DFT results

PET-OMat-S (machine-learned potential) predicts that B1 cadmium(II) selenide (ε = +3.6% along [111], all other strain components zero) has an energy relative to the unstrained structure of 9.024 meV/atom and a tension-positive uniaxial stress of 3.276 GPa.